When NaLiCuPS4 [I-4] ((001) in-plane biaxial strain of +1.6%, no out-of-plane cell relaxation) is calculated with r²SCAN, the elastic strain energy is 3.296 meV atom⁻¹ and the average of the two in-plane principal stresses (tension taken as positive) is 1.611 GPa.
When BaLuO6I [P312] ((0001) in-plane biaxial strain of +3%, no out-of-plane cell relaxation) is calculated with BLYP, the elastic strain energy is 21.20 meV atom⁻¹ and the average of the two in-plane principal stresses (tension taken as positive) is 5.957 GPa.
When TiGeO4 [I-4m2] ((110) biaxial strain, ε = -3.6%) is calculated with optB88-vdW (remark: doubtful: the cell isn't fully relaxed), the elastic strain energy is 22.72 meV atom⁻¹ and the average of the two in-plane principal stresses (tension taken as positive) is -9.161 GPa.
We ran PET-MAD-S 1.6 (machine-learned potential) on Ca2HfZrSbP3 [Pm] ((001) biaxial strain, ε = +1%) and found that its elastic strain energy is 1.951 meV atom⁻¹ and its average of the two in-plane principal stresses (tension taken as positive) is 1.364 GPa.
When CdHg2ZnS4 [Cm] (uniaxially strained by -1.5% along [100], zero transverse strain) is calculated with r²SCAN, the elastic strain energy is 1.762 meV atom⁻¹ and the uniaxial stress (tension positive) is -1.569 GPa.
We ran PET-OMat-S (machine-learned potential) on BaSr2CaO4 [Cmmm] ((001) biaxial strain, ε = -0.8%) and found that its elastic strain energy is 1.290 meV atom⁻¹ and its average of the two in-plane principal stresses (tension taken as positive) is -1.431 GPa.
We ran GGA-PBEsol on YbHgSn [P6_3mc] ((0001) biaxial strain, ε = -1%) and found that its elastic strain energy is 2.138 meV atom⁻¹ and its average of the two in-plane principal stresses (tension taken as positive) is -1.411 GPa.
When Nb2V3Al [R-3m] ((11-20) biaxial strain, ε = +1.2%) is calculated with PET-OMAD-S (machine-learned potential), the elastic strain energy is 2.714 meV atom⁻¹ and the average of the two in-plane principal stresses (tension taken as positive) is 2.414 GPa.